* huntite-type TbAl3(BO3)4: r2SCAN VB1–VB2 splitting 0.04 eV
* SrCu2GeS4 [C2, monoclinic]: r2SCAN VB1–VB2 splitting 0.69 eV